DFT results

Cu2MgSiS4 (I-42m) by r2SCAN + spin-orbit coupling => valence spin splitting 0.00 meV, valence spin splitting coefficient α 0.09 eV Å, conduction spin splitting 0.00 meV
silver arsenate (P-43n) by r2SCAN + spin-orbit coupling => valence spin splitting 0.00 meV, conduction spin splitting 0.00 meV
C7H6BrNO (P2_12_12_1) by r2SCAN + spin-orbit coupling => valence spin splitting 3 meV, conduction spin splitting 0.00 meV
Cs2BeS2 (cesium beryllium sulfide) (P2_1/c) by r2SCAN + spin-orbit coupling => valence spin splitting 0.00 meV, valence spin splitting coefficient α 0.00 eV Å, conduction spin splitting 0.00 meV, conduction spin splitting coefficient α 0.00 eV Å
SrZnTeO5 (C2/c) by r2SCAN + spin-orbit coupling => valence spin splitting 0.00 meV, valence spin splitting coefficient α 0.00 eV Å, conduction spin splitting 0.00 meV, conduction spin splitting coefficient α 0.00 eV Å
Tl3BiI4Br2 (C2) by r2SCAN + spin-orbit coupling => valence spin splitting 7 meV, valence spin splitting coefficient α 0.20 eV Å, conduction spin splitting 34 meV, conduction spin splitting coefficient α 0.30 eV Å
YSb3S6 (P2_1/m) by r2SCAN + spin-orbit coupling => valence spin splitting 0.00 meV, valence spin splitting coefficient α 0.00 eV Å, conduction spin splitting 0.00 meV, conduction spin splitting coefficient α 0.00 eV Å
C11H14N3O5P (P-1) by r2SCAN + spin-orbit coupling => valence spin splitting 0.00 meV, valence spin splitting coefficient α 0.00 eV Å, conduction spin splitting 0.00 meV, conduction spin splitting coefficient α 0.00 eV Å
C12H8Cu2N4S3 (P2/c) by r2SCAN + spin-orbit coupling => valence spin splitting 0.00 meV, valence spin splitting coefficient α 0.00 eV Å, conduction spin splitting 0.00 meV, conduction spin splitting coefficient α 0.00 eV Å
magnesium telluromolybdate (P2_12_12) by r2SCAN + spin-orbit coupling => valence spin splitting 22 meV, conduction spin splitting 18 meV, conduction spin splitting coefficient α 0.28 eV Å
CaYO2Cl (C2/m) by r2SCAN + spin-orbit coupling => valence spin splitting 0.00 meV, valence spin splitting coefficient α 0.00 eV Å, conduction spin splitting 0.00 meV, conduction spin splitting coefficient α 0.00 eV Å
C16H11BrO (Pc) by r2SCAN + spin-orbit coupling => valence spin splitting 0.00 meV, conduction spin splitting 0.00 meV
AcPO4 (P2_1/c) by r2SCAN + spin-orbit coupling => valence spin splitting 0.00 meV, valence spin splitting coefficient α 0.00 eV Å, conduction spin splitting 0.00 meV, conduction spin splitting coefficient α 0.00 eV Å
C32H26O6 (P-1) by r2SCAN + spin-orbit coupling => valence spin splitting 0.00 meV, valence spin splitting coefficient α 0.00 eV Å, conduction spin splitting 0.00 meV, conduction spin splitting coefficient α 0.00 eV Å
Ba2OS (Cmc2_1) by r2SCAN + spin-orbit coupling => valence spin splitting 29 meV, valence spin splitting coefficient α 0.19 eV Å, conduction spin splitting 0.00 meV
AgBiO2 (silver bismuth oxide) (P6_3/mmc) by r2SCAN + spin-orbit coupling => valence spin splitting 0.00 meV, valence spin splitting coefficient α 0.00 eV Å, conduction spin splitting 0.00 meV, conduction spin splitting coefficient α 0.00 eV Å